{"formula": "pristine TiN(100)", "case": "ordered monolayer of the carboxylic acid C7H5F9O2 (R-COOH → RCOO* + ½ H2, R = 1H,1H,2H,2H-perfluorohexyl)", "xc": "r2SCAN+rVV10 on rev-vdW-DF2 geometries", "remark": "not checked against measurements; a small difference, which magnifies errors", "reaction energy per added molecule (on going from 2.80 to 3.20 per nm², negative if favourable) [eV]": -3.7, "reaction energy per added molecule (on going from 3.20 to 3.74 per nm², negative if favourable) [eV]": -3.0}
{"formula": "4H-polytype SiC(0001) with every topmost Si atom bearing one OH", "case": "ordered monolayer of the aminosilane C8H21NSi (O-H* + R-SiMe2(NMe2) → O-SiMe2R* + HNMe2, R = butyl)", "xc": "optB88-vdW on rev-vdW-DF2 geometries", "remark": "not checked against measurements; on the hexagonally stacked one of this polytype's two terraces; a small difference, which magnifies errors; at one density or more, the reference surface relaxed to a lower form", "reaction energy per added molecule (on going from 2.44 to 3.05 per nm², negative if favourable) [eV]": -0.7}
{"formula": "pristine RuAl(110)", "case": "ordered monolayer of the carboxylic acid C12H24O2 (R-COOH → RCOO* + ½ H2, R = undecyl)", "xc": "r2SCAN+rVV10 on rev-vdW-DF2 geometries", "remark": "not checked against measurements; r2SCAN+rVV10's magnetism here may be an artefact; a small difference, which magnifies errors", "reaction energy per added molecule (on going from 3.19 to 3.99 per nm², negative if favourable) [eV]": -2.3, "reaction energy per added molecule (on going from 3.99 to 5.32 per nm², negative if favourable) [eV]": -2.6}
{"formula": "Pt(111) (clean surface)", "case": "ordered monolayer of the phosphonic acid C11H25O4P (R-PO(OH)2 → RPO3H* + ½ H2, R = 11-hydroxyundecyl)", "xc": "BEEF-vdW on rev-vdW-DF2 geometries", "remark": "not checked against measurements; a small difference, which magnifies errors", "reaction energy per added molecule (on going from 3.75 to 4.28 per nm², negative if favourable) [eV]": -1.3}
{"formula": "Ta(110) (clean surface)", "case": "ordered monolayer of the carboxylic acid C13H26O2 (R-COOH → RCOO* + ½ H2, R = dodecyl)", "xc": "optB88-vdW on rev-vdW-DF2 geometries", "remark": "not checked against measurements; a small difference, which magnifies errors; at one density or more, a carboxylate has bent over, and binds through its carbon too", "reaction energy per added molecule (on going from 3.72 to 4.35 per nm², negative if favourable) [eV]": -3.4, "reaction energy per added molecule (on going from 4.35 to 5.21 per nm², negative if favourable) [eV]": -3.5}
{"formula": "bare WC(0001), ending in W", "case": "ordered monolayer of the amine C12H27N (R-NH2 → RNH2*, R = dodecyl)", "xc": "rev-vdW-DF2", "remark": "not checked against measurements; a small difference, which magnifies errors", "reaction energy per added molecule (on going from 3.90 to 4.55 per nm², negative if favourable) [eV]": -2.0, "reaction energy per added molecule (on going from 4.55 to 5.47 per nm², negative if favourable) [eV]": -1.3}
{"formula": "pristine GaN(10-10)", "case": "ordered monolayer of the phosphonic acid C10H6F17O3P (R-PO(OH)2 → RPO3H* + H*, R = 1H,1H,2H,2H-perfluorodecyl, H* on a surface anion)", "xc": "BEEF-vdW on rev-vdW-DF2 geometries", "remark": "not checked against measurements; a small difference, which magnifies errors; at one density or more, protons moved, so the layer isn't quite the equation's product", "reaction energy per added molecule (on going from 2.03 to 2.43 per nm², negative if favourable) [eV]": -5.1, "reaction energy per added molecule (on going from 2.43 to 3.04 per nm², negative if favourable) [eV]": -6.5}
{"formula": "bare rutile SnO2(110)", "case": "ordered monolayer of the phosphonic acid C12H11O3P (R-PO(OH)2 → RPO3H* + H*, R = biphenyl-4-yl, H* on a surface anion)", "xc": "BEEF-vdW on rev-vdW-DF2 geometries", "remark": "not checked against measurements; sensitive to the slab's thickness; a small difference, which magnifies errors; at one density or more, not every molecule is bonded to the surface; at one density or more, protons moved, so the layer isn't quite the equation's product; at one density or more, a proton has passed between the heads, so the equation gives their average form", "reaction energy per added molecule (on going from 3.11 to 4.66 per nm², negative if favourable) [eV]": -0.6}